{"formula": "ordinary O atom close to the interface between SiO2 and the underlying Si(110)", "case": "0.7 Å into the amorphous SiO2 from interface 1, total charge +1, reaction: H in a bond of the channel → H on the interface's O", "xc": "r2SCAN + harmonic transition-state theory", "remark": "one path at one site in one model; only H's modes are counted; no tunnelling; not checked against measurements", "hydrogen-to-deuterium isotope effect on the backward reaction rate at 125 °C": 4.6, "hydrogen-to-deuterium isotope effect on the backward reaction rate at 400 °C": 2.5}